First-principles data

compound & space group & system & method & remark & result \\
\hline
RbK₂SbBr₆ & R3, rhombohedral & neutral vacancy on the Rb sublattice (VRb), 40-atom cell, from the pure elements & r2SCAN+D3(BJ) & - & defect formation energy 4.38 eV \\
InCrGaF6 & C2 & neutral H interstitial, 27-atom cell, from the pure elements & DFT (r2SCAN) & - & defect formation energy 0.36 eV \\
Au$_4$CuGa$_2$ & Pbam & neutral gold vacancy defect (13-fold site), 28 atoms per supercell, pure elements as reference & DFT (PBEsol) & - & defect formation energy 0.58 eV \\
ordered Ge$_{0.5}$Si$_{0.5}$O$_2$(010) surface & Cmmm & 9.2 Å slab & HSEsol & - & electron affinity 4.72 eV \\
(010) In₂CrTeO₈ surface & Cmmm, orthorhombic & 3.4 Å film & DFT (r2SCAN) & - & mean distance to the nearest neighbour 1.966 Å; distance between the film's outermost nuclei 2.429 Å; shortest distance between two atoms 1.924 Å \\
MnNi$_5$Zn$_6$(001) surface & Immm & 16.9 Å slab & DFT (PBEsol) & - & density of states within about 0.2 eV of the Fermi level 0.457 states/eV per atom; spin polarisation near the Fermi level -25.79 %; largest spin moment on one atom 3.226 μB \\
Mo$_2$Pd$_3$(001) surface & I4/mmm & 9.9 Å slab & DFT (LDA) & doubtful: it includes the strain energy of another functional's geometry & surface energy 1.89 J/m² \\
FeCoNi$_{10}$ & C2/m & - & PBEsol+DMFT & - & largest lasting moment of a d shell in the paramagnet 2.618 μB; largest instantaneous moment of a d shell 2.825 μB \\
HfAgZn(110) surface & I4mm & 10.8 Å slab & r2SCAN+rVV10 & doubtful: it includes the strain energy of another functional's geometry & surface energy 1.69 J/m² \\
BaCoGe & P4/nmm & - & DFT (PBEsol) & - & volume 25.8 Å³ per atom \\
Ti$_5$V$_3$Al$_2$N$_6$ & P3m1 & hafnium replacing titanium (site 3 of 5), Hf doping level: 5% & DFT (r2SCAN) & - & density of states within about 0.4 eV of the Fermi level 0.511 states/eV per atom \\
ZrFe$_4$SiGe & Cmmm & - & DFT (PBEsol) & - & energy of mixing from ZrFe4Si2 and ZrFe4Ge2 in the P42/mnm structure 1.248 meV/atom; Poisson's ratio (Hill average) 0.296; longitudinal speed of sound in a polycrystal 6.595 km/s; transverse speed of sound in a polycrystal 3.548 km/s; elastic Debye temperature 507.0 K \\
NiCo$_2$Se$_4$(010) surface & C2/m & 3.5 Å slab & DFT (LDA) & - & work function 4.91 eV \\
CdHgZn$_2$S$_3$Se & Cm & - & Stillinger-Weber (force field) & - & transverse speed of sound in a polycrystal 2.366 km/s; elastic Debye temperature 276.4 K \\
Mo$_3$Co & Pm-3n & - & DFT (PBEsol) & - & density of states within about 0.4 eV of the Fermi level 1.133 states/eV per atom; spin polarisation near the Fermi level -15.08 %; largest spin moment on one atom 0.923 μB \\
Mn$_2$Ge & P-62m & - & DFT (r2SCAN) & - & density of states within about 0.2 eV of the Fermi level 0.426 states/eV per atom; spin polarisation near the Fermi level -57.59 %; shear modulus (Hill average) 64.37 GPa; Young's modulus (Hill average) 163.9 GPa; elastic constant C11 216.4 GPa; elastic constant C12 64.63 GPa \\